Computed values

At the r²SCAN level, a Zn atom (bonded to 5 O; to 4 O without the defect; 2.77 Å from the defect) at interstitial H (charge +1; as a hydroxyl; nearest metals Ga at 2.4 Å, In at 2.6 Å, Zn at 2.8 Å, Ga at 3.2 Å and Zn at 3.3 Å) in amorphous InGaZnO4 of low density (4.75 g/cm³) (remark: not checked against measurements; a learned potential made the glass; without the cell's charged background, about 0.2 eV higher per unit of positive charge; with the core hole its sign may differ) shows a Zn 1s XPS binding energy shift (initial-state approximation) referenced to the mean of all Zn sites in the defect-free film of 0.13 eV and an initial-state ΔBE(Zn 1s) vs. the same atom without the defect of 0.69 eV.